First-principles data

monoclinic ZrO2 (space group P2_1/c), Cr at the Zr position, charge 0, spin 1, about C1 symmetry, nucleus: Cr with 6 O at 1.79 to 2.33 Å, part of the defect and with the most spin | HSE06 (remark: not checked against measurements) | quadrupole coupling eQVzz/h of ⁵³Cr 20.8 MHz | field-gradient asymmetry η 0.89
1L-MoS2, one impact of a neutral 25 eV Cl atom, incidence along the surface normal, impact parameters of 1.44 Å and 1.89 Å with respect to two first-layer S atoms, surface temperature 0 K, depth counted downward from the top host atom | r²SCAN molecular dynamics (remark: one trajectory, not a mean) | distance from the projectile to its nearest atom (at 0.8 fs) 3.70 Å | distance from the projectile to its nearest atom (at 6.1 fs) 3.13 Å | distance from the projectile to its nearest atom (at 11.5 fs) 2.58 Å | distance from the projectile to its nearest atom (at 16.9 fs) 2.08 Å | distance from the projectile to its nearest atom (at 22.6 fs) 1.68 Å | distance from the projectile to its nearest atom (at 25.5 fs) 1.60 Å
Al(CH3CH(CH2)CH3)(EtCp) adsorbed on Al/Ru-terminated RuAl(110) | rev-vdW-DF2 (remark: this method missed its lab check; an adsorbate's ring lies on the surface, and has nearly left its metal; some starts fell apart, so it may be short-lived) | formation energy (against Al(s), CH4(g) and H2(g)) 6.41 eV
step AlI* → Al* + I* on the Al/Ir-terminated IrAl(110) surface with a Cl precoverage of 7.8 nm⁻², A = 1.02 nm² | rev-vdW-DF2 (remark: this method puts whole depositions too far uphill; the layer rearranges into a higher form than its reference, and a lower one may exist; the surface itself rearranges; an adsorbed state may be short-lived) | reaction energy (each species adsorbed separately) 3.35 eV
amorphous Ru45Al30N25 (a-Ru45Al30N25), structure obtained by quenching the liquid | PBEsol (remark: its elements have begun to separate, so it may depend on the cell's size; not fully relaxed; a learned potential made the glass) | density 7.54 g/cm³
amorphous Ga-Zn oxide (Ga:Zn = 2:1), O atom (neighbours Zn at 1.87 Å (which has 4 O), Ga at 1.88 Å (5 O), Zn at 1.95 Å (4 O)), defect-free, quenched sample 8 | LAK ΔSCF on r²SCAN geometries (remark: not checked against measurements; a learned potential made the glass) | core-level O 1s binding-energy shift (relative to its element's mean in the defect-free film) -0.76 eV
clean InN(0001)-(2×2) with In adatoms, reaction N2H4(g) → N2H3* + H* (dissociative adsorption; N2H3 goes to the In rest atom and H to the In adatom) at an adatom and the nearest rest atom (bare In and bare In), surface supercell of 1.30 nm² | r²SCAN+rVV10 (remark: this method missed its lab check on barriers; its electronic state is in doubt) | transition-state energy (relative to the separated reactants) -0.32 eV | reverse barrier 0.87 eV
α-cristobalite SiO2(101) with 4.9 single silanols per nm², band of the O-H stretch of OH bonded to Hf and Si (one mode per cell) at the reacting site before the step Hf-O-H* + InMe3 → Hf-O-InMe2* + CH4 (earlier: HfCl4 binds at O-H and loses Cl as HCl, then H2O replaces the grafted group's Cl with OH, releasing HCl (three times)), 1.6 nm² cell | r²SCAN+rVV10 | mean length of the stretching bonds 0.969 Å | Cartesian force constant between the bond's two atoms (along the bond) 46.2 eV/Å²
clean W(110), C atom (in CO; bonded to O, and to 4 W of the surface) of the adsorbed product of the step CCTBA → CO* + C11H10Co2O5* (CCTBA dissociates at its Co-C bond), θ = 0.88 nm⁻² | RPBE ΔSCF on r²SCAN+rVV10 geometries (remark: its lab check passed, but had no case like this; the product may have lower forms) | core-level C 1s binding energy (from the Fermi level, calibrated to one measured line) 284.71 eV
InGaZnO4 (space group P2/m), W at the In position, Ga and Zn ordered in rows, charge +1, spin 1, on the In site with 6 O at a mean 2.19 Å, about C2h symmetry, nucleus: In with 6 O at 2.14 to 2.24 Å, 3.33 Å from the atom with the most spin, mean of 4 alike | HSE06 (remark: sensitive to the k-mesh; the isotropic part lacks core polarization) | isotropic ¹¹⁵In hyperfine coupling a 234 MHz | axial ¹¹⁵In hyperfine coupling b (A∥ = a + 2b) 2.64 MHz
Ru(0001)/w-AlN(0001)/Ru(0001) junction in short circuit, 8 cation planes thick, hcp Ru strained to fit the film, abrupt single-domain model, with 1/3 N removed for each outermost cation at its top interface, polarized toward the top interface | RPBE on r²SCAN+rVV10 geometries (remark: not checked against measurements; includes any change in the interface's reconstruction) | energy change from the stoichiometric interface (relative to N2 at 0 K, uncorrected) 2.74 eV per N removed
dissociation step Zn(C2H5)2(ad) → Zn(C2H5)(ad) + C2H5(ad) on Ru(0001) precovered with 4.9 × 10¹⁴ C2H5/cm², A = 1.02 nm² | r²SCAN+rVV10//rev-vdW-DF2 (remark: the same calculation in rev-vdW-DF2 missed its lab check on clean surfaces' barriers; an adsorbed state may be short-lived; the layer has a lower arrangement that the search missed; the search may have missed a lower arrangement of the layer; no saddle, as the path falls straight to the products) | energy of the proposed path's top above the adsorbed reactant 0.14 eV
In-Ga-Zn oxide (amorphous, 1:1:2 metal atomic ratio), O vacancy with one H 4.3 Å away (charge 0; as H on metal; the missing O was bonded to 2 In and 2 Zn; the metals nearest to the vacant site are Zn at 1.9 Å, In at 2.1 Å, Zn at 2.2 Å, Zn at 2.6 Å and Zn at 3.2 Å) | r2SCAN (remark: not checked against measurements; a learned potential made the glass; it may ionize in a larger cell; this form is never the stable one in HSE06) | standard deviation of the whole ESR pattern from In, Ga and H hyperfine splittings 138.3 mT | standard deviation of the whole ESR pattern from In, Ga and H hyperfine splittings (without the nucleus that adds most) 20.0 mT | participation ratio of the spin (as a share of a cell of about 160 atoms) 0.106
cubic diamond (C), pair made of a Ge substitutional and the vacancy, charge +1, spin 1/2, about C2h symmetry, nucleus: C with 4 C at 1.53 to 1.54 Å, 4.46 Å from the atom with the most spin, mean of 4 alike | DD-PBE0 on HSE06 geometries | isotropic ¹³C hyperfine coupling a 3.06 MHz | axial ¹³C hyperfine coupling b (A∥ = a + 2b) 0.75 MHz | net spin on the atom (in its Voronoi cell) 0.005 electrons
clean bixbyite-type Y2O3(111), etch step CH3F(g) → CH3 (on 1 O) + F (on 3 Y) (CH3F breaking its C-F bond), in-plane cell area of 1.94 nm² | r²SCAN+rVV10 (remark: charges from the smooth valence density) | total Bader charge of the atoms that came from the gas (at the transition state) -0.23 e | total Bader charge of the atoms that came from the gas (with the products adsorbed) -0.34 e
neutral aqueous hydrolysis of Zn(OH)(H2O)2–TeH (a cluster mimicking ZnTe) at the Zn–Te bond, hydrolyzed in pure water, 3 more waters included explicitly | PBE0-D3(BJ)/SMD//B3LYP-D4 (remark: this method missed its lab check; the vibrations don't confirm a saddle; the metal has fewer neighbors than in many solids, so may react far more easily than its film; the metal may hold too few waters; ωB97M-V's barriers on metals are below measured ones) | Gibbs energy barrier at 25 °C (largest rise from the reactants or any minimum reached first) 51.1 kJ/mol | log10 of the Eyring rate per bond in s⁻¹ (25 °C, in pure water) 3.8